DFT results

Q: What does DFT (LDA) give for ordered CsCaCl2.5Br0.5 [Cmmm] (remark: doubtful: it includes the strain energy of another functional's geometry)?
A: The ΔEf is -2.6 eV/atom.

Q: What does WC give for AlLa2O6Ru [P4/mmm] (remark: doubtful: it includes the strain energy of another functional's geometry)?
A: The ΔEf is -2.7 eV/atom.

Task: estimate the MS2 result for NbPb2S6Sn [P4/mmm] (remark: doubtful: it includes the strain energy of another functional's geometry).
Answer: ΔEf -0.3 eV/atom

Task: estimate the DFT (PBEsol) result for HgSSnTe [Pmm2].
Answer: ΔEf -0.2 eV/atom

Task: estimate the PET-OMAD-S (machine-learned potential) result for an atomically thin sheet of diantimony tritelluride (Sb2Te3).
Answer: ΔEf -0.1 eV/atom

Task: estimate the rev-vdW-DF2 result for ordered Sn0.5Ge0.5O [P4/nmm].
Answer: ΔEf -1.3 eV/atom

Task: estimate the rSCAN result for Sc3Si2Cl [P-3m1] (remark: doubtful: it includes the strain energy of another functional's geometry).
Answer: ΔEf -1.0 eV/atom

Task: estimate the SevenNet-0 (machine-learned potential) result for BaSrO2 [Imma] (C2/m order).
Answer: ΔEf -2.6 eV/atom

Task: estimate the PET-OMAD-S (machine-learned potential) result for AlAsGaN [Cm] (Cm ordered phase, 56% dissimilar pairs).
Answer: ΔEf -0.4 eV/atom

Q: What does r²SCAN+rVV10 give for Sr2TiSnO6 [C2/m] (remark: doubtful: it includes the strain energy of another functional's geometry)?
A: The ΔEf is -3.1 eV/atom.

Q: What does SCAN give for CNTaTi [R3m] (remark: doubtful: it includes the strain energy of another functional's geometry)?
A: The ΔEf is -1.2 eV/atom.

Task: estimate the DFT (PBEsol) result for cubic LiO3W [Pm-3m].
Answer: ΔEf -2.1 eV/atom

Q: What does SCAN give for C2Hf3MoN2 [P4mm] (remark: doubtful: it includes the strain energy of another functional's geometry)?
A: The ΔEf is -1.1 eV/atom.

Task: estimate the PET-MAD-S 1.6 (machine-learned potential) result for ordered Hf0.5Zr0.5GeS4 [P422].
Answer: ΔEf -0.9 eV/atom

Task: estimate the optB88-vdW result for CoRu2Sn [P42/mmc] (remark: doubtful: it includes the strain energy of another functional's geometry).
Answer: ΔEf 0.2 eV/atom

Task: estimate the TPSS result for ordered HfSi0.75Ge0.25 [P2/m] (remark: doubtful: it includes the strain energy of another functional's geometry).
Answer: ΔEf -0.5 eV/atom

Task: estimate the DFT (PBEsol) result for CdGaInO4 [R3m].
Answer: ΔEf -1.6 eV/atom

Q: What does DFT (PBE) give for CoNiPt2 [Pmmm]?
A: The ΔEf is -0.1 eV/atom.

Q: What does LAK give for LiNbS3 [C2/m] (remark: doubtful: it includes the strain energy of another functional's geometry)?
A: The ΔEf is -1.1 eV/atom.

Task: estimate the DFT (PBE) result for Ge2O6SiZr [P4/mmm] (remark: doubtful: it includes the strain energy of another functional's geometry).
Answer: ΔEf -2.0 eV/atom

Q: What does DFT (PBE) give for CaCl5Cr [C2/c] (remark: doubtful: it includes the strain energy of another functional's geometry)?
A: The ΔEf is -1.6 eV/atom.

Task: estimate the DFT (PBEsol) result for Al5As2InSb4 [P3m1].
Answer: ΔEf -0.2 eV/atom

Q: What does DFT (PBEsol) give for Th2FeS5 [C2/c] (spins ferromagnetic)?
A: The ΔEf is -1.6 eV/atom.

Task: estimate the DFT (PBE) result for WTaSi4 [Pmma] (remark: doubtful: it includes the strain energy of another functional's geometry).
Answer: ΔEf -0.1 eV/atom